Q: What does HSE06 ΔSCF give for an O atom (bonded to 1 H at 0.97 Å and 3 Hf at 2.15 to 2.35 Å; bonded to the added H; 4.4 Å into the amorphous Hf0.5Zr0.5O2 from the interface) at interstitial H (charge +1; 4.6 Å into the amorphous Hf0.5Zr0.5O2 from the interface) in a stack of non-crystalline Hf0.5Zr0.5O2 layer over a non-crystalline SiO2 underlayer (remark: atoms' shifts narrowly missed their lab check; one small model of the interface)?
A: The oxygen 1s binding energy minus its average over the interior of the amorphous Hf0.5Zr0.5O2 lacking the defect is 2.15 eV.

Q: What does harmonic transition-state theory on r²SCAN+rVV10//rev-vdW-DF2 give for the reaction SiH3SiH2* → SiH3* + SiH2* on Si/Ti-terminated Ti5Si3(0001) (remark: the same calculation in rev-vdW-DF2 missed its lab check on barriers; run without spin, with rev-vdW-DF2's change with spin added; the program warned about an electronic state; an earlier saddle may be higher)?
A: The 200 °C forward rate constant, log10(k/s⁻¹) is 6.4, the 300 °C forward rate constant, log10(k/s⁻¹) is 7.6, the 400 °C forward rate constant, log10(k/s⁻¹) is 8.4 and the log10 of the backward rate constant in site⁻¹ s⁻¹ at 300 °C and unit coverages is -1.0.

Q: What does r²SCAN on r²SCAN+rVV10 geometries give for vanadium-doped 2H-MoSe2 (P63/mmc) at a doping level of 6.7×10²⁰ atoms/cm³ (4.17% Mo-site substitution) (layered crystal in bulk form, neutral dopant superlattice, r2SCAN+rVV10 cell parameters of the undoped host, SOC excluded) (remark: not checked against measurements; the sampled k-points may miss some valleys)?
A: The VBM position above EF in the charged, jellium-compensated undoped cell with the same hole count is 0.285 eV.

Task: estimate the r²SCAN result for the Ga-vacancy pair (Ga_Al–V_O) in corundum (Al2O3) (energetically preferred configuration in each charge state) (remark: not checked against measurements).
Answer: relaxation volume at charge -1, Fermi level at the top of the valence band 6.1 Å^3 and trace of the relaxation volume tensor for q = -1, EF at the CBM -1.8 Å^3

Task: estimate the scalar-relativistic r²SCAN result for an isolated pair of neutral Re and Ir atoms (lowest electronic state found, classical scattering by the repulsive part of the potential, Ir striking Re at rest, by laboratory energy) (remark: not checked against measurements).
Answer: Sn at 203 eV 524 eV Å², Sn at 610 eV 1090 eV Å², Sn at 2032 eV 2220 eV Å² and Sn at 6097 eV 3950 eV Å²

Task: estimate the rev-vdW-DF2 result for the band of the Hf-O stretch of O bonded to Hf and Mo (mixed with the Mo-O stretch of OH bonded to Hf and Mo; Hf-O stretch of OH bonded to Hf and Mo; the higher in wavenumber of 2 such; one mode per cell) at the reacting site after the step O-H* + MoO2Cl2 → O-MoO2Cl* + HCl on amorphous HfO2 surface with 6.7 OH groups per nm² (cell area 1.2 nm²) (remark: not checked against measurements; one small patch, and a learned potential made the glass; the product may have lower forms).
Answer: absolute IR intensity A per cell (E-field perpendicular to the surface) 0.7 km/mol

Task: estimate the DD-PBE0 result for F on O's site in amorphous In-Ga oxide (In:Ga = 1:1) (at an O site originally bonded to Ga at 1.84 Å, Ga at 1.86 Å, In at 2.08 Å) (remark: a learned potential made the glass; not checked against measurements; one site in one model).
Answer: Fermi level, counted upwards from the conduction band minimum, at which the ion takes two electrons and parts into a neutral O vacancy and a distant ion (charge +1) 0.30 eV

Task: estimate the r²SCAN+rVV10 result for HfO2:Gd (Pca2₁, 12.5% cation-site substitution, 3.12% of O sites vacant for charge balance) ((001) thin film, in-plane biaxial strain 0%, one Hf28Gd4O62 quasirandom supercell, homogeneous ferroelectric switching along the Pbcm path in which O²⁻ penetrates the cation planes).
Answer: average relative displacement of anions and cations on polarization reversal 0.753 Å and mean effective charge of an anion over its switching displacement -2.02 e